First-principles data

r2SCAN+rVV10 predicts that the band of the antisymmetric Si-Cl stretch of Cl bonded to Si (one mode per cell) at the reacting site after the step SiH2Cl2(g) → SiHCl2* + H* (at the two atoms of one dimer (bare Si and bare Si)) on clean Si0.25Ge0.75(001)-2×1 (2.5 nm² cell) (remark: the product may have lower forms) has a harmonic frequency of 560 cm^-1.
PBEsol predicts that the band of the Sn-H stretch of SnH bonded to three Si (one mode per cell) at the reacting site before the step Cl* + H* → HCl(g) (at neighbouring atoms of two dimers in one row (Si-Cl and Sn-H)) on otherwise clean Si(001)-2×1 (2.4 nm² cell) has a harmonic frequency of 1812 cm^-1.
r2SCAN+rVV10 predicts that the band of the bend of NH bonded to two Si (the lower in wavenumber of 2 such; one mode per cell) at the reacting site after the step N-H* + SiMe2(NMe2)2 → N-SiMe(NMe2)2* + CH4 on β-Si3N4(0001) with 6.0 NH2/nm² and 6.0 NH/nm² (cell covering 1.5 square nanometres) (remark: such values missed their lab check in r2SCAN+rVV10; the product may have lower forms) has a harmonic frequency of 867 cm^-1 and a harmonic wavenumber ν̃ of the deuterated analogue (D instead of H) of 632 cm^-1.
RPBE at r2SCAN's lattice predicts that a boron-on-germanium substitution in zinc-blende GeSi (F-43m) (an ordered alloy, charge -1, Td symmetry, local vibrational mode: the 2nd highest of 2, 3-fold degenerate, in a phonon gap) (remark: its lab check passed, but had no case like this) has a harmonic frequency calculated in the 64-atom host supercell with one k-point of 286 cm^-1.
rev-vdW-DF2 predicts that the band of the O-H stretch of OH bonded to two Al (the lower in wavenumber of 2 such; one mode per cell) at the reacting site before the step O-H* + SiH3(NSi2H6) → O-SiH3* + disilazane on hydroxylated α-Al2O3(0001), with 15.3 bridging OH per nm² (1.4 nm² cell) (remark: such values missed their lab check in r2SCAN+rVV10) has a harmonic frequency of 3672 cm^-1.
HSE06 at r2SCAN's lattice gives a phosphorus-on-carbon substitution paired with a carbon interstitial in 4H-silicon carbide (4H polytype, charge +1, C1 symmetry, local vibrational mode: the highest of 2, mainly a stretch of C-C) a harmonic vibrational frequency of 1212 cm^-1.
r2SCAN+rVV10 predicts that the band of the O-H stretch of OH bonded to Hf and Si (one mode per cell) at the reacting site after the step Hf-O-H* + SiCl4 → Hf-O-SiCl3* + HCl (earlier: HfCl4 binds at O-H and loses Cl as HCl, then H2O replaces the grafted group's Cl with OH, releasing HCl (three times)) on α-cristobalite SiO2(101) surface with 4.9 single silanol groups per nm² (cell covering 1.6 square nanometres) (remark: such values missed their lab check in r2SCAN+rVV10; the product may have lower forms) has a harmonic frequency of 3702 cm^-1, a band position with Morse anharmonic correction of 3512 cm^-1 and a harmonic wavenumber ν̃ of the deuterated analogue (D instead of H) of 2695 cm^-1.
rev-vdW-DF2 gives the band of the torsion of CH3 bonded to N (mixed with the skeletal bend at Si bonded to two C, N and O; the higher in wavenumber of 2 such; one mode per cell) at the reacting site after the step O-H* + SiMe2(NMe2)2 → O-SiMe2(NMe2)* + HNMe2 on hydroxylated monoclinic HfO2(-111), with 2.3 terminal OH and 2.3 bridging OH per nm² (1.3 nm² cell) (remark: such values missed their lab check in r2SCAN+rVV10; the product may have lower forms) a harmonic frequency of 339 cm^-1.